Task: estimate the HSE06 hybrid DFT result for KBaTiNbO<sub>6</sub> [#6].
Answer: calculated E<sub>gap</sub> 3.67 eV

Q: What does HSE06 hybrid DFT give for Mg<sub>3</sub>Al<sub>3</sub>N<sub>5</sub> [#160]?
A: The calculated E<sub>gap</sub> is 3.39 eV.

Q: What does r2SCAN+rVV10 give for ordered ZnGe<sub>0.5</sub>Si<sub>0.5</sub>As<sub>2</sub> [#121]?
A: The calculated E<sub>gap</sub> is 0.05 eV.

Task: estimate the HSE06 hybrid DFT result for Pb<sub>3</sub>HgTi<sub>4</sub>O<sub>12</sub> [#107].
Answer: calculated E<sub>gap</sub> 2.81 eV

Task: estimate the r2SCAN meta-GGA result for Zr<sub>2</sub>NiOsSb<sub>2</sub> [#115].
Answer: calculated E<sub>gap</sub> 0.50 eV

Task: estimate the r2SCAN+rVV10 result for CsKSb [R-3m].
Answer: calculated E<sub>gap</sub> 0.54 eV

Q: What does r2SCAN meta-GGA give for SrLa<sub>4</sub>O<sub>6</sub> [#12]?
A: The calculated E<sub>gap</sub> is 0.00 eV.

Task: estimate the HSE06 hybrid DFT result for MgBe<sub>2</sub>O<sub>3</sub> [#60].
Answer: calculated E<sub>gap</sub> 6.99 eV

Q: What does HSE06 hybrid DFT give for LaThGe<sub>2</sub>MoN<sub>7</sub> [#35]?
A: The calculated E<sub>gap</sub> is 2.56 eV.

In the lab, ZrV2O7 (Pa-3) shows an optical gap of 2.05 eV (ceramic, 298 K, UV-vis absorption).
Task: estimate the DD-RSH-CAM with spin-orbit coupling result for ZrV2O7 [C2/c].
Answer: calculated E<sub>gap</sub> 6.55 eV

Q: What does HSE06 hybrid DFT give for Ti<sub>2</sub>FeNiAs<sub>2</sub> [#122]?
A: The calculated E<sub>gap</sub> is 1.28 eV.

Q: What does DFT (PBEsol) give for La<sub>3</sub>Bi<sub>2</sub>Te<sub>3</sub> [#129]?
A: The calculated E<sub>gap</sub> is 0.00 eV.

Task: estimate the HSE06 hybrid DFT result for NdAsSe [#44] (remark: 4f levels left out).
Answer: calculated E<sub>gap</sub> 0.41 eV

Task: estimate the HSE06 hybrid DFT result for MgIn2SiP4 [I-42m].
Answer: calculated E<sub>gap</sub> 2.40 eV

Q: What does r2SCAN+rVV10 give for Hg<sub>2</sub>ZnAu<sub>2</sub>Te<sub>4</sub> [#121]?
A: The calculated E<sub>gap</sub> is 0.55 eV.

Q: What does HSE06+D3 give for InAl4Bi2Sb3 [R3m]?
A: The calculated E<sub>gap</sub> is 1.11 eV.

Task: estimate the r2SCAN meta-GGA result for Sc<sub>2</sub>HfAu<sub>3</sub> [#11] (nonmagnetic calculation).
Answer: calculated E<sub>gap</sub> 0.00 eV

Task: estimate the HSE06 hybrid DFT result for BaCoN [#62].
Answer: calculated E<sub>gap</sub> 0.70 eV

Task: estimate the HSE06 hybrid DFT result for CsBiSb [C2/m].
Answer: calculated E<sub>gap</sub> 0.59 eV

Q: What does r2SCAN+rVV10 give for GeSiB<sub>23</sub>As<sub>23</sub> [#8]?
A: The calculated E<sub>gap</sub> is 1.21 eV.

Measurements on SrAg2SiS4 (I-42m) find a band gap of 2.08 eV (tetragonal).
Q: What does r2SCAN meta-GGA give for SrAg<sub>2</sub>SiS<sub>4</sub> [#121]?
A: The calculated E<sub>gap</sub> is 1.16 eV.

Task: estimate the HSE06 hybrid DFT result for tin(IV) fluoride (SnF<sub>4</sub>) [#139].
Answer: calculated E<sub>gap</sub> 5.42 eV

Q: What does HSE06 hybrid DFT give for HgZn<sub>2</sub>Se<sub>3</sub> [#136]?
A: The calculated E<sub>gap</sub> is 1.57 eV.

Q: What does r2SCAN+rVV10 give for Nd<sub>2</sub>BiN<sub>2</sub> [#139] (remark: 4f levels left out)?
A: The calculated E<sub>gap</sub> is 0.00 eV.